DFT results

zinc-blende gallium arsenide (F-43m), Pt_i, q = +1, S = 1/2, approximately C1 symmetry by HSE06 → net spin on all the As atoms 0.71 electrons, net spin on all the Ga atoms 0.12 electrons, net spin on all the Pt atoms 0.17 electrons